Computed values

VSn3S3Se5 [Pm] / PBEsol+DMFT / largest lasting moment of a d shell in the paramagnet: 0.935 μB / largest instantaneous moment of a d shell: 1.921 μB / mass enhancement of the quasiparticles: 1.778
VS2H [R3m], on the lattice of TaS2H / PBEsol+DMFT / largest lasting moment of a d shell in the paramagnet: 0.086 μB / largest instantaneous moment of a d shell: 1.747 μB
Cu₅Cr [No. 65] / PBEsol+DMFT / largest lasting moment of a d shell in the paramagnet: 4.013 μB / largest instantaneous moment of a d shell: 4.143 μB
FeGa2 [Fddd] / PBEsol+DMFT / largest lasting moment of a d shell in the paramagnet: 0.169 μB / largest instantaneous moment of a d shell: 1.761 μB
Ni₅Co [No. 123] / PBEsol+DMFT / largest lasting moment of a d shell in the paramagnet: 1.088 μB / largest instantaneous moment of a d shell: 1.697 μB / mass enhancement of the quasiparticles: 2.324
CuRuCaSi₂ [No. 119] / PBEsol+DMFT / largest lasting moment of a d shell in the paramagnet: 0.105 μB / largest instantaneous moment of a d shell: 1.403 μB / mass enhancement of the quasiparticles: 1.082
SnRuLa₃ [No. 221], pressure: 2 GPa / PBEsol+DMFT / largest lasting moment of a d shell in the paramagnet: 0.040 μB / largest instantaneous moment of a d shell: 1.428 μB / mass enhancement of the quasiparticles: 1.012
ordered Zr₀.₇₅Ti₀.₂₅CoGe [No. 6], +2.4% strain along the [100] axis, no transverse cell relaxation / PBEsol+DMFT / largest lasting moment of a d shell in the paramagnet: 0.226 μB / largest instantaneous moment of a d shell: 1.619 μB / mass enhancement of the quasiparticles: 1.307
TiMnCl₆ [No. 148] / PBEsol+DMFT / largest lasting moment of a d shell in the paramagnet: 4.849 μB / largest instantaneous moment of a d shell: 4.864 μB
VWB2 [Amm2] / PBEsol+DMFT / largest lasting moment of a d shell in the paramagnet: 0.108 μB / largest instantaneous moment of a d shell: 1.751 μB / mass enhancement of the quasiparticles: 1.122
Ru₂B₃ [No. 194] / PBEsol+DMFT / largest lasting moment of a d shell in the paramagnet: 0.057 μB / largest instantaneous moment of a d shell: 1.512 μB / mass enhancement of the quasiparticles: 1.116
InMn₅ [No. 65], uniaxial [010] strain of +2% / PBEsol+DMFT / largest lasting moment of a d shell in the paramagnet: 3.187 μB / largest instantaneous moment of a d shell: 3.414 μB
ordered Hf₀.₅Ti₀.₅GeO₄ [No. 82], ε_biax = +0.8% in the (001) plane / PBEsol+DMFT / largest lasting moment of a d shell in the paramagnet: 0.025 μB / largest instantaneous moment of a d shell: 1.147 μB
NiAgCu2In2 [P3m1] / PBEsol+DMFT / largest lasting moment of a d shell in the paramagnet: 0.060 μB / largest instantaneous moment of a d shell: 0.937 μB / mass enhancement of the quasiparticles: 1.174
molybdenum(IV) selenide [No. 164] / PBEsol+DMFT / largest lasting moment of a d shell in the paramagnet: 0.120 μB / largest instantaneous moment of a d shell: 1.797 μB / mass enhancement of the quasiparticles: 1.123
Ti2I5Br [Amm2], +3% biaxial strain in the (001) plane, other dimensions held / PBEsol+DMFT / largest lasting moment of a d shell in the paramagnet: 0.792 μB / largest instantaneous moment of a d shell: 1.562 μB / mass enhancement of the quasiparticles: 2.001
Ir₂RuSi₂ [No. 164] / PBEsol+DMFT / largest lasting moment of a d shell in the paramagnet: 0.139 μB / largest instantaneous moment of a d shell: 1.405 μB / mass enhancement of the quasiparticles: 1.103
Pt₃Co₄Ni₃ [No. 156] / PBEsol+DMFT / largest lasting moment of a d shell in the paramagnet: 1.353 μB / largest instantaneous moment of a d shell: 1.816 μB / mass enhancement of the quasiparticles: 2.713
PtMo₂VSe₈ [No. 10] / PBEsol+DMFT / largest lasting moment of a d shell in the paramagnet: 1.432 μB / largest instantaneous moment of a d shell: 2.185 μB / mass enhancement of the quasiparticles: 2.379
Ni₂CoPtSi₈ [No. 166], pressure: 6 GPa / PBEsol+DMFT / largest lasting moment of a d shell in the paramagnet: 0.000 μB / largest instantaneous moment of a d shell: 1.270 μB / mass enhancement of the quasiparticles: 1.017
Ga₂CrS₄ [No. 164] / PBEsol+DMFT / largest lasting moment of a d shell in the paramagnet: 3.874 μB / largest instantaneous moment of a d shell: 4.001 μB
LiFeN [Pmn21] / PBEsol+DMFT / largest lasting moment of a d shell in the paramagnet: 0.696 μB / largest instantaneous moment of a d shell: 1.994 μB / mass enhancement of the quasiparticles: 1.830
AlMo [No. 51] / PBEsol+DMFT / largest lasting moment of a d shell in the paramagnet: 0.106 μB / largest instantaneous moment of a d shell: 1.745 μB / mass enhancement of the quasiparticles: 1.107
Co4Pd3Mn2 [C2/m] / PBEsol+DMFT / largest lasting moment of a d shell in the paramagnet: 3.640 μB / largest instantaneous moment of a d shell: 3.784 μB
V2SSe3 [Pmm2], on the lattice of Mo2SSe3 / PBEsol+DMFT / largest lasting moment of a d shell in the paramagnet: 0.624 μB / largest instantaneous moment of a d shell: 1.881 μB / mass enhancement of the quasiparticles: 1.647
CoPtFe₅Mn [No. 38], pressure: 2.5 GPa / PBEsol+DMFT / largest lasting moment of a d shell in the paramagnet: 3.108 μB / largest instantaneous moment of a d shell: 3.378 μB
NiCo₂Fe [No. 139], cell parameters taken from FePt₂Ni / PBEsol+DMFT / largest lasting moment of a d shell in the paramagnet: 2.646 μB / largest instantaneous moment of a d shell: 2.837 μB
CuAlCo₅ [No. 107] / PBEsol+DMFT / largest lasting moment of a d shell in the paramagnet: 0.933 μB / largest instantaneous moment of a d shell: 1.645 μB / mass enhancement of the quasiparticles: 2.325
InNi₂CoSb [No. 187] / PBEsol+DMFT / largest lasting moment of a d shell in the paramagnet: 0.237 μB / largest instantaneous moment of a d shell: 1.349 μB / mass enhancement of the quasiparticles: 1.483
NiPd₃Mn₂ [No. 12] / PBEsol+DMFT / largest lasting moment of a d shell in the paramagnet: 4.014 μB / largest instantaneous moment of a d shell: 4.097 μB
BiTi [No. 194], initial structure: NiAs type / PBEsol+DMFT / largest lasting moment of a d shell in the paramagnet: 0.355 μB / largest instantaneous moment of a d shell: 1.697 μB / mass enhancement of the quasiparticles: 1.384
Fe2BC [P-6m2] / PBEsol+DMFT / largest lasting moment of a d shell in the paramagnet: 0.275 μB / largest instantaneous moment of a d shell: 1.726 μB / mass enhancement of the quasiparticles: 1.401